Q: What does r²SCAN give for orthorhombic ordered Zr2PtPdAl1.5Ga0.5 (space group Imm2, no. 44)?
A: The avg. distance from Al to its 11 NNs is 2.877 Å.